Compound, Space group, Functional, Remark, Result, lab value
CaTbFeCoSi4, P2_1/m, r2SCAN meta-GGA, 4f moments left out, largest local moment 1.33 μB; saturation magnetization 0.00 T; abs(P(E_F)) 0.00 %; energy advantage of parallel spin alignment over the best alternative arrangement -29 meV per magnetic atom, -
YV31C32, Pm-3m, r2SCAN meta-GGA, -, largest local moment 0.32 μB; saturation magnetization 0.01 T; abs(P(E_F)) 2 %, -
Ta2V4O9, P-3c1, r2SCAN meta-GGA, -, largest local moment 2.04 μB; saturation magnetization 0.00 T; energy advantage of parallel spin alignment over the best alternative arrangement -258 meV per magnetic atom, -
FeAlO3, R-3, HSE06 hybrid DFT, -, largest local moment 3.98 μB; saturation magnetization 0.00 T; energy advantage of parallel spin alignment over the best alternative arrangement -10 meV per magnetic atom, "FeAlO3 (orthorhombic, Pna21): saturation moment per atom = 0.08 μB (powder, approximate, spontaneous magnetization per Fe)"
CuCrTi2S6, P312, r2SCAN meta-GGA, -, largest local moment 2.65 μB; saturation magnetization 0.00 T; energy advantage of parallel spin alignment over the best alternative arrangement -4.1 meV per magnetic atom, -
TiNbN2, P6_3/mmc, r2SCAN meta-GGA, the magnetic order is undecided, largest local moment 0.23 μB; saturation magnetization 0.10 T; abs(P(E_F)) 3 %; energy advantage of parallel spin alignment over the best alternative arrangement -1 meV per magnetic atom, -
CuZn23O24, Cmmm, r2SCANh, the magnetic order is undecided, largest local moment 0.72 μB; saturation magnetization 0.03 T, -
LaRh2P2, I4/mmm, r2SCAN meta-GGA, the magnetic order is undecided, largest local moment 0.31 μB; saturation magnetization 0.00 T; abs(P(E_F)) 0.00 %; energy advantage of parallel spin alignment over the best alternative arrangement -3 meV per magnetic atom, -
CsPb14GdS16, P4/mmm, r2SCAN+rVV10, the magnetic order is undecided, largest local moment 6.98 μB; saturation magnetization 0.10 T; energy advantage of parallel spin alignment over the best alternative arrangement -2 meV per magnetic atom, -
BaCuSi2O6, Pc, HSE06 hybrid DFT, the magnetic order is undecided, largest local moment 0.74 μB; saturation magnetization 0.00 T; energy advantage of parallel spin alignment over the best alternative arrangement -2.9 meV per magnetic atom, -
Na9Ir8O24, R-3, r2SCAN meta-GGA, the magnetic order is undecided, largest local moment 0.42 μB; saturation magnetization 0.00 T; abs(P(E_F)) 0.00 %, -
FeB-type MnB, Pnma, r2SCAN meta-GGA, -, largest local moment 2.15 μB; saturation magnetization 1.46 T; abs(P(E_F)) 27 %; energy advantage of parallel spin alignment over the best alternative arrangement 114 meV per magnetic atom, saturation moment per atom = 0.96 μB (extrapolated to 0 K)
Sm2ScSi2, P4/mbm, r2SCAN meta-GGA, 4f moments left out, largest local moment 0.17 μB; saturation magnetization 0.06 T; abs(P(E_F)) 11 %; energy advantage of parallel spin alignment over the best alternative arrangement 12 meV per magnetic atom, -
WCo5NiAl, P4/mmm, r2SCAN meta-GGA, -, largest local moment 1.46 μB; saturation magnetization 0.00 T; abs(P(E_F)) 0.00 %, -
Ba10La2Cu3O6N6, Immm, r2SCAN meta-GGA, the magnetic order is undecided, largest local moment 0.14 μB; saturation magnetization 0.02 T; abs(P(E_F)) 86 %, -
AgMn14S14I, I-4, HSE06 hybrid DFT, -, largest local moment 4.32 μB; saturation magnetization 0.00 T; energy advantage of parallel spin alignment over the best alternative arrangement -105.3 meV per magnetic atom, -